Calculated properties

Co diffusion via vacancies in Ni3Si (Pm-3m, cubic) (on Ni's site, paired with a vacancy of Ni) was studied in DFT (r2SCAN), where its cobalt Bader net charge in the minimum-energy state equals -0.07 e, its magnetic moment of Co in the lowest-energy state equals 1.15 Bohr magnetons, its ground-state relaxation volume equals -3.0 Å3, its d_min(Co-Si) in the lowest-energy configuration equals 2.43 Å and its d_min(Co-Ni) in the lowest-energy configuration equals 2.45 Å.

Co migration by the interstitial mechanism in ZrSi2 (Cmcm) (axes c < a < b) was studied in DFT (r2SCAN), where its q_Bader(Co) at the transition state equals -0.61 e, its magnetic moment of Co at the transition state equals 0.95 Bohr magnetons, its relaxation volume at the saddle point equals 11.7 Å3, its shortest Co-Si interatomic distance at the saddle point equals 2.18 Å and its shortest Co-Zr interatomic distance at the saddle point equals 2.72 Å.

A Co atom (bonded to 4 C and Co) of intact adsorbed dicobalt hexacarbonyl tert-butylacetylene on clean NiSi(010) (Pnma setting, b the shortest axis) (coverage 0.44 per nm²) was studied in r2SCAN on r2SCAN+rVV10 geometries (remark: the thin slab distorts; the surface is metastable, as it has a lower form; partly dissociated, with a bond stretched by over 18%; a bond of the surface opens), where its ground-state partial charge on Co from Bader analysis equals 0.53 e, its q_Bader(Co) with the core hole (hole charge included) equals 0.37 e and its gain in QTAIM electron population of the adsorbate due to the core hole (exaggerates the charge transfer) equals 0.88.

A Co atom (in C12H10Co2O6; bonded to 5 C and Co, and to Al of the surface; one of 2 alike) of reacted dicobalt hexacarbonyl tert-butylacetylene (rearranged) on bare Al(111) (coverage 0.91 per nm²) was studied in r2SCAN on r2SCAN+rVV10 geometries (remark: other products may be lower), where its ground-state partial charge on Co from Bader analysis equals 0.36 e, its q_Bader(Co) with the core hole (hole charge included) equals 0.26 e and its gain in QTAIM electron population of the adsorbate due to the core hole (exaggerates the charge transfer) equals 0.87.

A surface Co atom (bonded to 9 Co, and to Ti of the adsorbate; 0.1 Å below the adsorbate-free surface's top heavy atom) beside the adsorbed product of the step TiCl4 → TiCl3* + Cl* on bare Co(0001) (coverage 1.19 per nm²) was studied in r2SCAN on r2SCAN+rVV10 geometries (remark: the product may have lower forms), where its ground-state partial charge on Co from Bader analysis equals -0.46 e, its q_Bader(Co) with the core hole (hole charge included) equals -0.47 e, its ground-state μ_spin(Co) equals 1.23 Bohr magnetons and its on-site spin magnetic moment μs of Co (XPS final state, with core hole) equals 0.20 Bohr magnetons.

one additional Co atom in an amorphous SiO2 network carrying one OH group per six Si atoms (charge +1, mean over cells) was studied in DFT (r2SCAN) (remark: the glass is a bond-switching model), where its Bader charge of Co at the migration saddle point equals 0.81 e, its transition-state total magnetic moment for migration equals 2 Bohr magnetons, its nearest-neighbour distance of Co at the migration saddle point equals 2.03 Å and its transition-state strain energy of the glass matrix for migration equals 0.71 eV.